Calculated properties

MACE-MPA-0 (machine-learned potential) predicts that gamma-cesium lead triiodide (No. 62) (remark: without LO-TO splitting) has a top optical phonon of 124 cm⁻¹.
PBEsol gives Ru2C (No. 58) (remark: without LO-TO splitting) a top optical phonon of 647 cm⁻¹.